Simulation summary

Q: What does EAM (force field) give for Ti2TaMoCo12 [Fmm2]?
A: The atomic volume is 12.4 Å^3/atom.

Q: What does PET-OMAD-S (machine-learned potential) give for V5Al3 [I-4m2]?
A: The atomic volume is 13.7 Å^3/atom.

Task: estimate the PET-OMAD-S (machine-learned potential) result for In2CuCl2Br2 [I4/mmm].
Answer: atomic volume 25.0 Å^3/atom

Task: estimate the DFT-r2SCAN result for Rb4TeSSe4 [Cm].
Answer: atomic volume 35.1 Å^3/atom

Task: estimate the AM05 result for Zn2PBr [I-42d].
Answer: atomic volume 23.5 Å^3/atom

Task: estimate the mBEEF result for Ca4MgTe5 [Immm].
Answer: atomic volume 31.9 Å^3/atom

Task: estimate the r2SCAN+D3(BJ)-ATM result for KSrRhH6 [F-43m].
Answer: atomic volume 12.6 Å^3/atom

Q: What does DFT-r2SCAN give for Mg12S10TeSe [C2]?
A: The atomic volume is 23.8 Å^3/atom.

Task: estimate the HSE06+D3(BJ) result for Nb5Se2 [I4/mmm].
Answer: atomic volume 17.2 Å^3/atom

Q: What does DFT-r2SCAN give for Zr6SnGeSi2 [Amm2]?
A: The atomic volume is 19.9 Å^3/atom.

Q: What does DFT-r2SCAN give for VNiGe [P21/m]?
A: The atomic volume is 12.5 Å^3/atom.

Q: What does SevenNet-0 (machine-learned potential) give for SnPtO4 [Cmmm]?
A: The atomic volume is 12.2 Å^3/atom.